Calculated properties

[DFT-r2SCAN] CrB-type yttrium monosilicide: root mean square Fermi velocity = 5.10 10⁵ m/s, a-axis plasma frequency = 2.09 eV, Drude plasma frequency for E ∥ b = 2.84 eV, c-axis plasma energy ħω_p = 5.63 eV
[DFT-r2SCAN] silver gold germanide Ag2AuGe in Pmm2, #25: root mean square Fermi velocity = 10.63 10⁵ m/s, a-axis plasma frequency = 6.86 eV, Drude plasma frequency for E ∥ b = 7.60 eV, c-axis plasma energy ħω_p = 6.05 eV
[DFT-r2SCAN] rock-salt indium monophosphide in Fm-3m, #225: root mean square Fermi velocity = 7.46 10⁵ m/s, a-axis plasma frequency = 6.28 eV, Drude plasma frequency for E ∥ b = 6.28 eV, c-axis plasma energy ħω_p = 6.28 eV
[DFT-r2SCAN] Ti5In3 in P63/mcm: root mean square Fermi velocity = 1.43 10⁵ m/s, a-axis plasma frequency = 0.81 eV, Drude plasma frequency for E ∥ b = 0.81 eV, c-axis plasma energy ħω_p = 1.71 eV
[DFT-r2SCAN] Ta2VB2 in P4/mbm: root mean square Fermi velocity = 5.24 10⁵ m/s, a-axis plasma frequency = 4.03 eV, Drude plasma frequency for E ∥ b = 4.03 eV, c-axis plasma energy ħω_p = 4.69 eV
[DFT-r2SCAN] titanium zinc nitride Ti3ZnN in Pm-3m, #221: root mean square Fermi velocity = 2.90 10⁵ m/s, a-axis plasma frequency = 3.12 eV, Drude plasma frequency for E ∥ b = 3.12 eV, c-axis plasma energy ħω_p = 3.12 eV
[DFT-r2SCAN] niccolite (nickel monoarsenide): root mean square Fermi velocity = 7.31 10⁵ m/s, a-axis plasma frequency = 6.54 eV, Drude plasma frequency for E ∥ b = 6.54 eV, c-axis plasma energy ħω_p = 6.99 eV
[DFT-r2SCAN] tantalum beryllium carbide Ta4Be2C5 in P-3m1, #164: root mean square Fermi velocity = 6.93 10⁵ m/s, a-axis plasma frequency = 5.86 eV, Drude plasma frequency for E ∥ b = 5.86 eV, c-axis plasma energy ħω_p = 2.78 eV